Computed values

Task: estimate the BLYP result for B$_{2}$Al$_{4}$AsSb$_{5}$ (P3m1) (shear strain of +6.75% between the [0001] and [1-100] directions).
Answer: energy relative to the unstrained cell 11.81 meV/atom and shear stress 2.063 GPa

Task: estimate the PET-OMat-S (machine-learned potential) result for hexagonal close-packed Ir (+3.6% biaxial strain parallel to (11-20)) (remark: without LO-TO splitting).
Answer: highest zone-center phonon frequency 160 cm⁻¹